Calculated properties

single-layer AlInSe₂Te with the α-In₂Se₃ structure, layer sequence Se–Al–Te–In–Se from the bottom, relaxed from polar initial positions, fourfold metal on the lower side, sixfold on the upper
functional: DFT (PBEsol)
remark: not checked against measurements; rough, as the gap is nearly or fully closed; the polar form is unstable; another form is lower than the polar one
calculated E_gap: 0.0 eV

OH-terminated m-HfO₂(-111) (terminal OH: 2.3 nm⁻², bridging OH: 2.3 nm⁻²), C atom (bonded to O and Co; C-O 1.14 Å, C-Co 1.78 Å) of intact adsorbed Co(CO)3(NO), adsorption density 0.76 nm⁻²
functional: PBEsol ΔSCF on r2SCAN+rVV10 geometries
remark: its lab check passed, but had no case like this; a bond of the surface opens; less sure, as electrons probably drifted into a level that the hole pulls down
C 1s binding energy (referenced to the vacuum level of the adsorbate-free surface, calibrated to one measured line): 291.88 eV

clean Al(111), band of the bend of CH bonded to two C (the 6th highest in wavenumber of 6 such; 2 modes per cell) at the reacting site after the step RuCp2 → Ru(C5H5)* + C5H5*, cell area 1.1 nm²
functional: r2SCAN+rVV10
remark: not checked against measurements; the product may have lower forms
out-of-plane IR intensity per cell: 37 km/mol

bond-breaking step HCOOH* → COOH* + H* on oxygen-precovered ruthenium (0001), 5.9 O nm⁻², surface cell area 1.02 nm²
functional: rev-vdW-DF2
remark: the barrier may be too high, as the path starts above the reactants' lowest state
TS C···H distance (bond cleavage): 1.45 Å
magnitude of the imaginary vibrational wavenumber at the saddle point, slab kept rigid: 661 cm⁻¹
total net Bader charge of the adsorbed species in the TS geometry: -0.45 e
ΔZPE‡ (forward): -0.16 eV

2H-molybdenum disulfide (P6₃/mmc, #194), vacancy–H complex (V_S–Hᵢ), 2H stacking, experimental cell dimensions, defect charge -1, trigonal C3v configuration
functional: DFT (r2SCAN)
interatomic distance d_H–Mo from the defect H, averaged over 3 adjacent Mo atoms: 2.039 Å
total spin moment m_spin: 2 Bohr magnetons

distorted, bare (100) slab of cubic TaN, Si atom (bonded to 3 Cl, and to N of the surface) of intact adsorbed Si2Cl6, adsorption density 0.65 nm⁻²
functional: PBEsol ΔSCF on r2SCAN+rVV10 geometries
remark: not checked against measurements; the thin slab distorts; the surface is metastable, as it has a lower form; partly dissociated, with a bond stretched by over 18%; the slab is probably too thin, so it may be 0.4 eV off
work-function-corrected Si 2p3/2 BE shift (adsorbate-free surface Φ added) relative to Si bonded to 3 Cl and Si in gas-phase Si₂Cl₆: -4.55 eV

Ge(111) with one H bonded to every outermost Ge atom, etch step (*Ge)2GeI2 + I(g) → (*Ge)GeI3 + *Ge• (I• breaking the Ge-Ge back bond; once the site has reacted with 1 HI), 1.25 nm² surface cell
functional: rev-vdW-DF2//r2SCAN+rVV10
remark: r2SCAN+rVV10 missed its lab check on barriers; its electronic state is in doubt; semilocal DFT tends to lower or remove radicals' barriers
intrinsic activation energy (relative to the adsorbed reactant): 0.18 eV
activation energy of the reverse reaction: 0.42 eV

zircon-type hafnium silicate, B–vacancy complex (B_Si–V_O), charge +2, spin 1/2, about Cs symmetry, nucleus: O with 1 B at 1.41 Å and 1 Hf at 2.25 Å, with the most spin
functional: hybrid DFT (HSE06)
isotropic ¹⁷O hyperfine constant A_iso: -56.1 MHz
¹⁷O anisotropic hfi parameter (A∥ − a)/2: -119 MHz
¹⁷O quadrupolar coupling constant CQ: -10.4 MHz
electric field gradient asymmetry parameter: 0.53
Voronoi atomic spin population ρ: 0.751 electrons
s contribution to the site's PAW-sphere spin magnetisation: 0.012 electrons

the gas-phase dissociative electron attachment e⁻ + Si(CH2tBu)F3 → SiF3 + CH2tBu⁻
functional: CCSD(T)//ωB97X-D3(BJ)
remark: not checked against measurements
thermodynamic threshold (T = 0 K): 4.10 eV

amorphous Ga-Zn oxide (Ga:Zn = 2:1), Ga atom (neighbours O at 1.83, 1.85, 1.87 and 1.88 Å; nearest metal Ga at 2.87 Å; 3.97 Å from the defect) at interstitial H (charge +1; as a hydroxyl; nearest metals Ga at 2.3 Å, Ga at 2.4 Å, Ga at 2.6 Å, Zn at 2.6 Å and Zn at 3.0 Å)
functional: HSE06 on r2SCAN geometries
remark: such values missed their lab check; a learned potential made the glass
⁷¹Ga quadrupole coupling C_Q (eQV_zz/h): -6.8 MHz
quadrupolar asymmetry parameter ηQ: 0.39

rutile tin dioxide, N–Sb complex (N_O–Sb_Sn), charge +1, spin 1/2, about Cs symmetry, nucleus: O with 1 Sb at 2.00 Å and 2 Sn at 2.12 Å, 2.85 Å from the atom with the most spin, mean of 2 alike
functional: PBEsol on HSE06 geometries
isotropic ¹⁷O hyperfine constant A_iso: -1.37 MHz
¹⁷O anisotropic hfi parameter (A∥ − a)/2: -4.74 MHz
¹⁷O quadrupolar coupling constant CQ: 6.56 MHz
Voronoi atomic spin population ρ: 0.026 electrons

the aqueous cleavage of the Sc-O bond of Sc(OH)2(H2O)-OSc(OH)2(H2O) (a cluster model of Sc2O3) by H3PO4, 3 further explicit waters, etchant at 1 mol/L, a path on which the metal first binds the new group
functional: PBE0-D3(BJ)/SMD//B3LYP-D4
remark: this method missed its lab check; includes the metal's uptake of water; the metal may hold too few waters; forms with a further bridge, which can be much lower, were left out
Gibbs free energy of TS2 (Sc–O bond cleavage with H transfer) relative to the separated reactants at 25 °C: -96.7 kJ/mol

clean W(110), C atom (bonded to 3 H and Pt; one of 2 alike) of intact adsorbed Pt(MeCp)Me3, adsorption density 0.88 nm⁻²
functional: PBEsol ΔSCF on r2SCAN+rVV10 geometries
remark: not checked against measurements; partly dissociated, with a bond stretched by over 18%; at best metastable, as a reacted form is lower
C 1s BE shift (adsorbate-free surface WF added, ref. C bonded to 3 H and Pt in MeCpPtMe3 gas): -1.23 eV

reaction SiCH3* → CH3* + Si* on Sc/Si-terminated ScSi(010) (axes c < a < b)
functional: optB88-vdW//rev-vdW-DF2
remark: the same calculation in rev-vdW-DF2 missed its lab check
reaction barrier measured from the adsorbed reactant: 0.53 eV

NbCl₅ adsorbed on Si-terminated NbSi₂(10-12) precovered with 16.9 Nb per nm², surface cell area 1.53 nm²
functional: rev-vdW-DF2
remark: this method missed its lab check on clean surfaces; the surface itself rearranges; the layer rearranges into a lower form than its reference; an adsorbed state may be short-lived; it may split as it lands; the layer is metastable
surface binding energy of the adsorbate, Eb (negative if bound): -6.78 eV

parallel bilayer GaSe with AbbA BccB stacking, biaxial strain of -4%, stacking sequence read from the bottom up, capital letters denote anions
functional: DFT-LDA
remark: not checked against measurements
calculated E_gap: 2.0 eV

α-cristobalite SiO2(101) with 4.9 single silanols per nm², band of the O-H stretch of OH bonded to Si (mixed with the O-H stretch of OH bonded to B and Hf; 2 modes per cell) at the reacting site after the step B-O-H* + HfCl4 → B-O-HfCl3* + HCl (earlier: BCl3 binds at O-H and loses Cl as HCl, then H2O replaces the grafted group's Cl with OH, releasing HCl (twice)), 1.6 nm² cell
functional: rev-vdW-DF2
remark: not checked against measurements; the product may have lower forms
out-of-plane IR intensity per cell: 24 km/mol

single adatom of Ni on a one-layer-thick MoTe₂ sheet
functional: DFT (PBEsol)
remark: the same calculation in r2SCAN+rVV10 missed its lab check on barriers; the adatom is metastable, as it's lower once it enters or rearranges the surface; it may sink or react before it hops
activation energy for adatom hopping along the easiest direction: 1.040 eV

gallium arsenide, C–Si complex (C_As–Si_Ga), charge 0, C3v symmetry, local vibrational mode: the 2nd highest of 4, 2-fold degenerate
functional: HSE06 at r2SCAN's lattice
ω_harm (64-site cell, 1 k-point): 537 cm⁻¹

non-crystalline In–Ga–Zn oxide with [In]:[Ga]:[Zn] = 5:1:6, 36 Zn atoms, sample 6, generated by quenching, no defect introduced
functional: DFT (r2SCAN)
remark: not checked against measurements; a learned potential made the glass
rms deviation of per-atom initial-state Zn 1s shifts from their mean: 0.19 eV
minimum initial-state Zn 1s binding energy shift relative to the mean: -0.49 eV
maximum ΔEB(Zn 1s) (initial-state, relative to the atoms' mean): 0.45 eV

reaction RhCl(CO)₃(g) + e⁻ → RhCl(CO)₂⁺(g) + CO(g) + 2e⁻
functional: CCSD(T)//ωB97X-D3(BJ)
remark: not checked against measurements
thermodynamic threshold (T = 0 K): 10.75 eV

aluminum nitride, Mg–S complex (Mg_Al–S_N), charge +1, spin 1/2, about Cs symmetry, nucleus: Al with 4 N at 1.87 to 1.90 Å, 4.63 Å from the atom with the most spin, mean of 2 alike
functional: hybrid DFT (HSE06)
quadrupole coupling constant CQ(²⁷Al): -2.48 MHz
electric field gradient asymmetry parameter: 0.71
Voronoi atomic spin population ρ: 0.003 electrons
PAW-sphere p spin population of the atom: 0.002 electrons
d-orbital spin population in the atom's PAW sphere: 0.001 electrons

hydroxylated bixbyite In₂O₃(111) with 3.4 bridging OH/nm², reaction O-Sn(tBu)(NMe2)2* + H2O → O-Sn(tBu)(NMe2)(OH)* + HNMe2 (co-reactant's ligand exchange; following O-H* + Sn(tBu)(NMe2)3 → O-Sn(tBu)(NMe2)2* + HNMe2; the grafted Sn is bonded to one O of the surface), 1.78 nm² surface cell
functional: transition-state theory on HSE06-D3(BJ)//r2SCAN+rVV10
remark: r2SCAN+rVV10 missed its lab check on barriers; a higher saddle may lie on the way
base-10 logarithm of the per-site rate (s⁻¹, per free site) of barrier crossing from the gas at 1 Torr and 100 °C: -3.9
base-10 logarithm of the per-site rate (s⁻¹, per free site) of barrier crossing from the gas at 1 Torr and 200 °C: -2.7
base-10 logarithm of the per-site rate (s⁻¹, per free site) of barrier crossing from the gas at 1 Torr and 300 °C: -1.8
base-10 logarithm of the per-site rate (s⁻¹, per free site) of barrier crossing from the gas at 1 Torr and 400 °C: -1.2
log₁₀ of the first-order rate constant for reaction from the adsorbed state, in s⁻¹, at 100 °C: -3.1
log₁₀ of the first-order rate constant for reaction from the adsorbed state, in s⁻¹, at 200 °C: 0.1

beta-silicon nitride, Ge–H complex (Ge_Si–Hᵢ), overall spin moment 0 μB when the defect charge is +1, 1 μB when it is 0
functional: DFT (r2SCAN)
remark: it has rearranged away from the named sites; one charge is never the lowest (negative U); one vibration describes it poorly; from an extrapolated curve; such values missed their lab check
electron–phonon coupling strength (Huang–Rhys factor) in charge state 0, from the geometry of charge state +1: 76

non-crystalline In–Ga–Zn oxide with [In]:[Ga]:[Zn] = 3:2:1, O atom (bonded to 1 In, 1 Ga and 2 Zn; 2.76 Å from the defect) at an O vacancy with one H 2.9 Å away (charge -1; as H on metal; the missing O was bonded to 1 In, 1 Ga and 2 Zn; the metals nearest to the vacant site are Ga at 1.7 Å, In at 1.9 Å, Zn at 2.2 Å, Zn at 2.3 Å and In at 3.6 Å)
functional: DFT (r2SCAN)
remark: such values missed their lab check; a learned potential made the glass; it may ionize in a larger cell; metals trap two of the electrons, and in HSE06 such forms are almost never as stable as charge +1
nuclear quadrupole coupling constant C_Q of ¹⁷O: -4.30 MHz
quadrupolar asymmetry parameter ηQ: 0.14

non-crystalline In–Ga–Zn oxide with [In]:[Ga]:[Zn] = 3:1:1, O atom (bonded to 3 In and 1 Ga at 1.86 to 2.54 Å), sample 8, generated by quenching, no defect introduced
functional: LAK on r2SCAN geometries
remark: such values missed their lab check; a learned potential made the glass
nuclear quadrupole coupling constant C_Q of ¹⁷O: 3.52 MHz

orthorhombic (Pca2_1) Hf₀.₅Zr₀.₅O₂(001) ferroelectric capacitor with Mo(110) electrodes at zero bias, 8 cation planes thick, ordered alloy, bcc Mo strained to fit the film, abrupt single-domain model, polarization counted from cubic fluorite, with 1/2 O removed and 1/2 F added for each outermost cation at its top interface, polarized toward the top interface
functional: r2SCAN+rVV10
remark: not checked against measurements
electric field across the film thickness (negative when opposing the polarisation): 0.3 MV/cm

bare Ag(111), ordered monolayer of C6H6O (R-OH → RO* + ½ H2, R = phenyl), 3.97 molecules per nm², 2 per cell
functional: BEEF-vdW on rev-vdW-DF2 geometries
remark: not checked against measurements
per-molecule reaction energy ΔEr (from the uncoated surface and gaseous reactant, ΔEr < 0 favorable): 0.15 eV
work function of the bare surface: 4.67 eV

gas-phase ligand exchange Ru(CH3)Cp(CO)2 + AlCl3 → RuCpCl(CO)2 + Al(CH3)Cl2
functional: PW6B95-D3(BJ)//ωB97X-D3(BJ)
remark: not checked against measurements; the saddle lies below the separated products
ΔH‡(298 K) relative to separated reactants on the singlet surface: 23.5 kJ/mol

theta-alumina (C2/m, #12), Hf–vacancy complex (Hf_Al–V_Al), charge 0, spin 1, on the Al site with 4 O at a mean 1.77 Å and the Al site with 4 O at a mean 1.77 Å, about Cs symmetry
functional: DD-PBE0 on HSE06 geometries
remark: the ground state is unsure
combined contribution of all aluminum atoms to the net spin magnetisation: -0.03 electrons
combined contribution of all hafnium atoms to the net spin magnetisation: 0.00 electrons
combined contribution of all oxygen atoms to the net spin magnetisation: 2.03 electrons

Ge–O bond cleavage in Ge(OH)-OGeOH (a cluster model of GeO) by H₃PO₄ in aqueous solution, 3 additional explicit water molecules, 1 M etchant, associative mechanism
functional: ωB97M-V/SMD//B3LYP-D4
remark: this method missed its lab check; no saddle was found, so a constrained structure stands in for it
Eel(TS1, Ge-O formation) − Eel(separated reactants): -50.9 kJ/mol
electronic energy of the third transition state relative to the separated reactants (Ge-O forms and Ge-O breaks): -72.4 kJ/mol

amorphous Ga-Zn mixed oxide with a molar Ga-to-Zn ratio of 1:2, O atom (neighbours Ga at 1.82 Å (which has 4 O), Zn at 1.91 Å (5 O), Zn at 1.91 Å (4 O); 3.08 Å from the defect) at an O vacancy holding two H (charge 0; as two H on metals; the missing O was bonded to 1 Ga and 3 Zn; nearest metals Zn at 2.0 Å, Ga at 2.2 Å, Zn at 2.3 Å, Zn at 2.3 Å and Ga at 3.3 Å)
functional: DFT (r2SCAN)
remark: such values missed their lab check; a learned potential made the glass
nuclear quadrupole coupling constant C_Q of ¹⁷O: 4.30 MHz
quadrupolar asymmetry parameter ηQ: 0.73